Compound  Space group  System  Functional  Substitution energy [eV]
Pd$_3$BaGe  Imma, no. 74  Si replacing Ge, sublattice concentration 1/6  PET-OMAD-S (machine-learned potential)  -0.3